Simulation summary

* gaseous Al(CF3)2, name: bis(trifluoromethyl)aluminium: ωB97M-V//ωB97X-D3(BJ) (remark: not checked against measurements) vertical ionization energy 9.02 eV, adiabatic ionization energy (the cation is rearranged) 4.98 eV, vertical electron affinity 2.14 eV, adiabatic electron affinity 2.69 eV, anion vertical detachment energy 3.09 eV
* gaseous Mg(NEt2)(OH), name: (diethylamido)(hydroxo)magnesium: PBE0-D3(BJ)//ωB97X-D3(BJ) (remark: not checked against measurements) vertical ionization energy 7.26 eV, adiabatic ionization energy 7.04 eV, adiabatic electron affinity 0.36 eV, anion vertical detachment energy 1.09 eV
* gaseous MoH(CO)5, name: pentacarbonylhydridomolybdenum: ωB97M-V//ωB97X-D3(BJ) (remark: not checked against measurements; spin-contaminated) vertical ionization energy 8.11 eV
* gaseous C2F5Br, name: bromopentafluoroethane: B2GP-PLYP-D3(BJ)//ωB97X-D3(BJ) vertical ionization energy 11.74 eV, adiabatic ionization energy 11.27 eV
* gaseous TaF4(OSiMe3), name: tetrafluoro(trimethylsiloxo)tantalum: PBE0-D3(BJ)//ωB97X-D3(BJ) (remark: not checked against measurements) vertical ionization energy 10.83 eV, adiabatic ionization energy (the cation is rearranged) 9.55 eV, adiabatic electron affinity 0.68 eV, anion vertical detachment energy 2.15 eV
* gaseous SiMe3(CF3), name: trimethyl(trifluoromethyl)silane: B2GP-PLYP-D3(BJ)//ωB97X-D3(BJ) (remark: not checked against measurements) vertical ionization energy 11.18 eV, adiabatic ionization energy 9.76 eV
* gaseous HfCl(NH2)3, name: triamidochlorohafnium: ωB97M-V//ωB97X-D3(BJ) (remark: not checked against measurements) vertical ionization energy 9.66 eV, adiabatic ionization energy 8.81 eV
* gaseous TaF4(SMe), name: tetrafluoro(methanethiolato)tantalum: r2SCAN-D4//ωB97X-D3(BJ) (remark: not checked against measurements) vertical ionization energy 10.07 eV, adiabatic ionization energy 9.19 eV, vertical electron affinity 0.78 eV, adiabatic electron affinity 1.23 eV, anion vertical detachment energy 1.76 eV